Simulation summary

Compound & Symmetry & Case & Theory & Remark & Average electron effective mass [m_e] \\
\hline
Sn2CO6 & C2 & - & DFT (LDA) & - & 0.35 \\
Al₂GaInO₆ & R32, #155 & ordered R32 structure with 100% unlike-atom pairs & mBJ & - & 0.37 \\
Na6LiCuS4 & C2/m & - & DFT-PBEsol & - & 0.35 \\
BaCaZr$_{2}$O$_{6}$ & I-42m & - & DFT-PBEsol & - & 0.99 \\
MgZn$_{3}$O$_{4}$ & P3m1 & ε$_{biax}$ = -1.5% in the (10-10) plane & DFT-PBEsol & - & 0.21 \\
GeSi$_{3}$O$_{8}$ & Cmmm & - & r2SCAN+rVV10 & - & 0.45 \\
titanium orthosilicate & Cc & - & PBE+U & doubtful & 4.91 \\
natrite (sodium carbonate) & - & - & DFT (r2SCAN) & - & 0.61 \\
SnGe3S4 & Pm & - & DFT (LDA) & doubtful & 0.24 \\
La2FeAlO6 & Fm-3m & - & DFT (r2SCAN) & doubtful & 1.90 \\
Ca$_{5}$Cl$_{2}$Br$_{8}$ & P4/n & - & DFT-PBE & doubtful & 1.18 \\
GeHf$_{2}$O$_{6}$ & C222 & - & PW91 & - & 0.66 \\
gamma-triphosphorus pentanitride & - & ε$_{biax}$ = -2.4% in the (001) plane & PBE+D3(BJ) & - & 1.06 \\
WMoSe$_{3}$Te & - & nanosheet, +1.5% in-plane uniaxial strain perpendicular to the shortest lattice vector, other dimensions fixed & DFT (r2SCAN) & - & 0.45 \\
Cs2FeGaS4 & C2 & -3% biaxial strain in the (001) plane & DFT (LDA) & doubtful & 3.10 \\
WMoS2Se2 & P-6m2 & +0.5% uniaxial strain along [1-100] & DFT-PBE & - & 0.63 \\